Computed values

r²SCAN predicts that La8PtSn2 in C2/m has a Sn 5s PDOS per atom integrated over occupied states of 1.3, an occupied Sn 5s band center relative to the Fermi level of -7.19 eV, a Sn 5p PDOS per atom integrated over occupied states of 2.8 and an occupied Sn 5p band center relative to the Fermi level of -1.96 eV. r²SCAN predicts that rhombohedral Zr4RhCu3 in #166 has a Zr 4d PDOS per atom integrated over occupied states of 3.1, an occupied Zr 4d band center relative to the Fermi level of -2.18 eV, a Rh 4d PDOS per atom integrated over occupied states of 8.3, an occupied Rh 4d band center relative to the Fermi level of -3.31 eV, a Cu 3d PDOS per atom integrated over occupied states of 9.6 and an occupied Cu 3d band center relative to the Fermi level of -3.34 eV.